{"compound": "LaDyO3", "space_group": "Pnma, no. 62", "method": "r2SCAN", "high-frequency dielectric constant ε∞": 4.29}
{"compound": "NaInSe2", "space_group": "Fd-3m, no. 227", "method": "r2SCAN+rVV10", "G-modulus [GPa]": 31, "Young's modulus (Y) [GPa]": 76}